Simulation summary

Calculations on FeNi6Pd (P4/mmm) with r²SCAN yield an unscreened free-carrier plasma energy ħω_p of 6.07 eV, a smallest principal value of unscreened ħω_p of 5.80 eV, a localised surface plasmon Q factor (−ε$_{1}$/ε$_{2}$) for 633 nm light of 0.50, a solar absorptance α$_{s}$ (opaque) of 28 %, a daylight transmission at 10 nm thickness of 17 % and a spectral extent of optical hyperbolicity of 0.00 eV.
Calculations on TaFe (Pm-3m) with r²SCAN yield an unscreened free-carrier plasma energy ħω_p of 5.49 eV, a lowest plasmon excitation energy of 20.94 eV, a solar absorptance α$_{s}$ (opaque) of 43 %, a daylight transmission at 10 nm thickness of 19 % and a mean interband ε″ (800–2500 nm) of 26.
Calculations on Sr$_{2}$Ag$_{3}$InGa$_{4}$ intermetallic (No. 115) with r²SCAN yield an unscreened free-carrier plasma energy ħω_p of 5.25 eV, a smallest principal value of unscreened ħω_p of 4.11 eV, a lowest plasmon excitation energy of 11.62 eV, a localised surface plasmon Q factor (−ε$_{1}$/ε$_{2}$) for 633 nm light of 0.75, a solar absorptance α$_{s}$ (opaque) of 32 % and a daylight transmission at 10 nm thickness of 34 %.
With r²SCAN, we obtain for Pd$_{2}$Pt$_{5}$Zn$_{2}$ intermetallic (No. 12) an unscreened free-carrier plasma energy ħω_p of 3.89 eV, a smallest principal value of unscreened ħω_p of 3.38 eV, a localised surface plasmon Q factor (−ε$_{1}$/ε$_{2}$) for 633 nm light of 0.64, a solar absorptance α$_{s}$ (opaque) of 29 %, a daylight transmission at 10 nm thickness of 19 % and a spectral extent of optical hyperbolicity of 0.00 eV.
With r²SCAN, we obtain for Ca2Pt2Ga (Immm) an unscreened free-carrier plasma energy ħω_p of 4.50 eV, a smallest principal value of unscreened ħω_p of 2.87 eV, a lowest plasmon excitation energy of 11.86 eV, a localised surface plasmon Q factor (−ε$_{1}$/ε$_{2}$) for 633 nm light of 0.05, a solar absorptance α$_{s}$ (opaque) of 42 % and a daylight transmission at 10 nm thickness of 43 %.
With r²SCAN, we obtain for BaPt$_{2}$GeSi (No. 129) an unscreened free-carrier plasma energy ħω_p of 4.51 eV, a smallest principal value of unscreened ħω_p of 2.50 eV, a lowest plasmon excitation energy of 12.72 eV, a localised surface plasmon Q factor (−ε$_{1}$/ε$_{2}$) for 633 nm light of 0.54, a solar absorptance α$_{s}$ (opaque) of 37 % and a daylight transmission at 10 nm thickness of 32 %.
With r²SCAN, we obtain for Ag$_{3}$In intermetallic (No. 25) an unscreened free-carrier plasma energy ħω_p of 7.91 eV, a smallest principal value of unscreened ħω_p of 7.25 eV, a localised surface plasmon Q factor (−ε$_{1}$/ε$_{2}$) for 633 nm light of 1.6, a solar absorptance α$_{s}$ (opaque) of 20 %, a daylight transmission at 10 nm thickness of 29 % and a spectral extent of optical hyperbolicity of 0.00 eV.
With r²SCAN, we obtain for SrAgZn (C2/m) an unscreened free-carrier plasma energy ħω_p of 4.36 eV, a smallest principal value of unscreened ħω_p of 3.24 eV, a lowest plasmon excitation energy of 8.88 eV, a localised surface plasmon Q factor (−ε$_{1}$/ε$_{2}$) for 633 nm light of 0.54, a solar absorptance α$_{s}$ (opaque) of 31 % and a daylight transmission at 10 nm thickness of 29 %.
Calculations on Sc$_{6}$As$_{2}$P$_{3}$S (No. 12) with r²SCAN yield an unscreened free-carrier plasma energy ħω_p of 3.48 eV, a smallest principal value of unscreened ħω_p of 3.40 eV, a lowest plasmon excitation energy of 17.95 eV, a solar absorptance α$_{s}$ (opaque) of 61 %, a daylight transmission at 10 nm thickness of 35 % and a spectral extent of optical hyperbolicity of 0.00 eV.
Calculations on the zirconium gallium silicide ZrGaSi (No. 63) with r²SCAN yield an unscreened free-carrier plasma energy ħω_p of 4.76 eV, a smallest principal value of unscreened ħω_p of 3.87 eV, a lowest plasmon excitation energy of 17.06 eV, a solar absorptance α$_{s}$ (opaque) of 46 %, a daylight transmission at 10 nm thickness of 20 % and a spectral extent of optical hyperbolicity of 0.00 eV.
With r²SCAN, we obtain for Hf$_{3}$Zn$_{2}$ intermetallic (No. 123) an unscreened free-carrier plasma energy ħω_p of 2.76 eV, a smallest principal value of unscreened ħω_p of 1.26 eV, a lowest plasmon excitation energy of 16.28 eV, a solar absorptance α$_{s}$ (opaque) of 44 %, a daylight transmission at 10 nm thickness of 20 % and a spectral extent of optical hyperbolicity of 0.00 eV.
With r²SCAN, we obtain for BaIr$_{2}$Ga$_{2}$ intermetallic (No. 139) an unscreened free-carrier plasma energy ħω_p of 2.66 eV, a smallest principal value of unscreened ħω_p of 2.45 eV, a lowest plasmon excitation energy of 12.29 eV, a solar absorptance α$_{s}$ (opaque) of 45 %, a daylight transmission at 10 nm thickness of 25 % and a spectral extent of optical hyperbolicity of 0.00 eV.
Calculations on CaLaGa$_{2}$ intermetallic (No. 123) with r²SCAN yield an unscreened free-carrier plasma energy ħω_p of 4.48 eV, a smallest principal value of unscreened ħω_p of 4.41 eV, a lowest plasmon excitation energy of 11.27 eV, a localised surface plasmon Q factor (−ε$_{1}$/ε$_{2}$) for 633 nm light of 0.27, a solar absorptance α$_{s}$ (opaque) of 38 % and a daylight transmission at 10 nm thickness of 20 %.
With r²SCAN, we obtain for Pt6InGe (P4/mmm) an unscreened free-carrier plasma energy ħω_p of 2.98 eV, a lowest plasmon excitation energy of 20.48 eV, a solar absorptance α$_{s}$ (opaque) of 40 %, a daylight transmission at 10 nm thickness of 10 %, a spectral extent of optical hyperbolicity of 0.00 eV and a mean interband ε″ (800–2500 nm) of 26.
With r²SCAN, we obtain for CaNiCuAl intermetallic (No. 160) an unscreened free-carrier plasma energy ħω_p of 5.94 eV, a smallest principal value of unscreened ħω_p of 3.55 eV, a lowest plasmon excitation energy of 11.92 eV, a localised surface plasmon Q factor (−ε$_{1}$/ε$_{2}$) for 633 nm light of 0.50, a solar absorptance α$_{s}$ (opaque) of 35 % and a daylight transmission at 10 nm thickness of 40 %.
With r²SCAN, we obtain for TiSn intermetallic (No. 62) an unscreened free-carrier plasma energy ħω_p of 1.80 eV, a smallest principal value of unscreened ħω_p of 1.68 eV, a lowest plasmon excitation energy of 15.77 eV, a solar absorptance α$_{s}$ (opaque) of 49 %, a daylight transmission at 10 nm thickness of 34 % and a spectral extent of optical hyperbolicity of 0.00 eV.
Calculations on Cu2PdAlSe4 (I-42m) with r²SCAN yield an unscreened free-carrier plasma energy ħω_p of 2.98 eV, a smallest principal value of unscreened ħω_p of 2.78 eV, a lowest plasmon excitation energy of 2.20 eV, an optical transparency window width ΔE above the plasmon of 0.05 eV, a localised surface plasmon Q factor (−ε$_{1}$/ε$_{2}$) for 633 nm light of 1.4 and a solar absorptance α$_{s}$ (opaque) of 49 %.
Calculations on Ca2MgPt4Zn3 (P-4m2) with r²SCAN yield an unscreened free-carrier plasma energy ħω_p of 4.39 eV, a smallest principal value of unscreened ħω_p of 4.21 eV, a localised surface plasmon Q factor (−ε$_{1}$/ε$_{2}$) for 633 nm light of 0.41, a solar absorptance α$_{s}$ (opaque) of 36 %, a daylight transmission at 10 nm thickness of 28 % and a spectral extent of optical hyperbolicity of 0.00 eV.
Calculations on MgCuGa$_{2}$ intermetallic (No. 160) with r²SCAN yield an unscreened free-carrier plasma energy ħω_p of 7.00 eV, a smallest principal value of unscreened ħω_p of 6.47 eV, a lowest plasmon excitation energy of 13.72 eV, a localised surface plasmon Q factor (−ε$_{1}$/ε$_{2}$) for 633 nm light of 0.40, a solar absorptance α$_{s}$ (opaque) of 30 % and a daylight transmission at 10 nm thickness of 17 %.
Calculations on Sc2RhGe (P21/m) with r²SCAN yield an unscreened free-carrier plasma energy ħω_p of 3.49 eV, a smallest principal value of unscreened ħω_p of 1.89 eV, a lowest plasmon excitation energy of 14.27 eV, a solar absorptance α$_{s}$ (opaque) of 46 %, a daylight transmission at 10 nm thickness of 28 % and a spectral extent of optical hyperbolicity of 0.00 eV.
With r²SCAN, we obtain for Sc2MgCoC (P4/mmm) an unscreened free-carrier plasma energy ħω_p of 2.54 eV, a smallest principal value of unscreened ħω_p of 1.77 eV, a lowest plasmon excitation energy of 14.16 eV, a solar absorptance α$_{s}$ (opaque) of 49 %, a daylight transmission at 10 nm thickness of 29 % and a spectral extent of optical hyperbolicity of 0.00 eV.
Calculations on Ru$_{2}$Rh$_{9}$Pt intermetallic (No. 123) with r²SCAN yield an unscreened free-carrier plasma energy ħω_p of 7.04 eV, a smallest principal value of unscreened ħω_p of 5.66 eV, a lowest plasmon excitation energy of 9.16 eV, a localised surface plasmon Q factor (−ε$_{1}$/ε$_{2}$) for 633 nm light of 1.0, a solar absorptance α$_{s}$ (opaque) of 17 % and a daylight transmission at 10 nm thickness of 9 %.
With r²SCAN, we obtain for Mg$_{6}$PdSn$_{2}$ intermetallic (No. 189) an unscreened free-carrier plasma energy ħω_p of 5.11 eV, a smallest principal value of unscreened ħω_p of 3.70 eV, a lowest plasmon excitation energy of 12.14 eV, a localised surface plasmon Q factor (−ε$_{1}$/ε$_{2}$) for 633 nm light of 0.21, a solar absorptance α$_{s}$ (opaque) of 33 % and a daylight transmission at 10 nm thickness of 14 %.
With r²SCAN, we obtain for PdCuSn2 (P-3m1) an unscreened free-carrier plasma energy ħω_p of 7.38 eV, a smallest principal value of unscreened ħω_p of 6.34 eV, a lowest plasmon excitation energy of 14.51 eV, a localised surface plasmon Q factor (−ε$_{1}$/ε$_{2}$) for 633 nm light of 0.64, a solar absorptance α$_{s}$ (opaque) of 26 % and a daylight transmission at 10 nm thickness of 19 %.
With r²SCAN, we obtain for the platinum zirconium germanide Pt$_{2}$ZrGe (No. 63) an unscreened free-carrier plasma energy ħω_p of 3.90 eV, a smallest principal value of unscreened ħω_p of 2.66 eV, a lowest plasmon excitation energy of 16.29 eV, a solar absorptance α$_{s}$ (opaque) of 48 %, a daylight transmission at 10 nm thickness of 18 % and a spectral extent of optical hyperbolicity of 0.00 eV.
Calculations on Sc$_{2}$NiPt intermetallic (No. 38) with r²SCAN yield an unscreened free-carrier plasma energy ħω_p of 4.53 eV, a smallest principal value of unscreened ħω_p of 3.27 eV, a lowest plasmon excitation energy of 11.60 eV, a localised surface plasmon Q factor (−ε$_{1}$/ε$_{2}$) for 633 nm light of 0.10, a solar absorptance α$_{s}$ (opaque) of 41 % and a daylight transmission at 10 nm thickness of 24 %.
Calculations on Sr$_{4}$Mg$_{3}$ intermetallic (No. 139) with r²SCAN yield an unscreened free-carrier plasma energy ħω_p of 3.45 eV, a lowest plasmon excitation energy of 8.47 eV, a localised surface plasmon Q factor (−ε$_{1}$/ε$_{2}$) for 633 nm light of 1.2, a solar absorptance α$_{s}$ (opaque) of 29 %, a daylight transmission at 10 nm thickness of 49 % and a spectral extent of optical hyperbolicity of 0.00 eV.
Calculations on Hf$_{9}$InAl$_{2}$ intermetallic (No. 123) with r²SCAN yield an unscreened free-carrier plasma energy ħω_p of 3.25 eV, a smallest principal value of unscreened ħω_p of 3.17 eV, a lowest plasmon excitation energy of 16.78 eV, a localised surface plasmon Q factor (−ε$_{1}$/ε$_{2}$) for 633 nm light of 0.03, a solar absorptance α$_{s}$ (opaque) of 38 % and a daylight transmission at 10 nm thickness of 18 %.
Calculations on LaPd$_{8}$Al$_{4}$ intermetallic (No. 139) with r²SCAN yield an unscreened free-carrier plasma energy ħω_p of 4.46 eV, a smallest principal value of unscreened ħω_p of 4.37 eV, a lowest plasmon excitation energy of 12.95 eV, a localised surface plasmon Q factor (−ε$_{1}$/ε$_{2}$) for 633 nm light of 0.30, a solar absorptance α$_{s}$ (opaque) of 37 % and a daylight transmission at 10 nm thickness of 28 %.
With r²SCAN, we obtain for the calcium nickel tin antimonide Ca$_{2}$Ni$_{4}$SnSb$_{3}$ (No. 115) an unscreened free-carrier plasma energy ħω_p of 4.57 eV, a smallest principal value of unscreened ħω_p of 3.89 eV, a lowest plasmon excitation energy of 14.56 eV, a localised surface plasmon Q factor (−ε$_{1}$/ε$_{2}$) for 633 nm light of 0.27, a solar absorptance α$_{s}$ (opaque) of 44 % and a daylight transmission at 10 nm thickness of 46 %.
Calculations on the lanthanum zinc oxide La$_{4}$Zn$_{2}$O (No. 139) with r²SCAN yield an unscreened free-carrier plasma energy ħω_p of 2.43 eV, a lowest plasmon excitation energy of 11.70 eV, a localised surface plasmon Q factor (−ε$_{1}$/ε$_{2}$) for 633 nm light of 0.01, a solar absorptance α$_{s}$ (opaque) of 42 %, a daylight transmission at 10 nm thickness of 23 % and a spectral extent of optical hyperbolicity of 0.00 eV.
With r²SCAN, we obtain for La$_{2}$Rh$_{2}$Sn intermetallic (No. 127) an unscreened free-carrier plasma energy ħω_p of 3.47 eV, a smallest principal value of unscreened ħω_p of 3.33 eV, a lowest plasmon excitation energy of 12.72 eV, a localised surface plasmon Q factor (−ε$_{1}$/ε$_{2}$) for 633 nm light of 0.18, a solar absorptance α$_{s}$ (opaque) of 42 % and a daylight transmission at 10 nm thickness of 26 %.